Calculated properties

DFT (r2SCAN) predicts that La6Mg23Se (Fm-3m) has an ε″ (interband, 3 eV) of 9.6 and an ε″ (interband, 5 eV) of 3.1. DFT (r2SCAN) predicts that monoclinic Pd6Cu2Sn (C2/m, monoclinic) has an ε″ (interband, 3 eV) of 9.3 and an ε″ (interband, 5 eV) of 5.5.